| formula | symmetry | functional | G-modulus [GPa] | Young's modulus E [GPa] |
|---|---|---|---|---|
| Sr3UO6 (tristrontium uranate) | P21/c | r2SCAN+U | 45 | 118 |
| Pb2TeSe | I41/amd | r2SCAN+rVV10 | 26 | 65 |
| Ru2Si | Pnma | DFT (r2SCAN) | 111 | 295 |
| CsSnBi | Cmc21 | DFT (r2SCAN) | 5 | 14 |
| ThRu4Sb12 | Im-3 | DFT (r2SCAN) | 67 | 166 |
| Ta4As3 | C2/m | r2SCAN+rVV10 | 63 | 159 |
| MgPdBe4 | F-43m | DFT (r2SCAN) | 127 | 287 |
| GaTaMoO6 | P42nm | DFT (r2SCAN) | 120 | 310 |
| LuMg2S3 | P-3m1 | DFT (r2SCAN) | 55 | 137 |
| Ba3NbO6 | P1 | DFT (r2SCAN) | 29 | 78 |
| RuB (ruthenium monoboride) | P63/mmc | DFT (r2SCAN) | 128 | 338 |
| PbHfO4 | Cmmm | DFT (r2SCAN) | 79 | 206 |